Computed values

TiVNb2O8 [C222] was studied in SevenNet-l3i5 (machine-learned potential), where its volume equals 13 Å³/atom.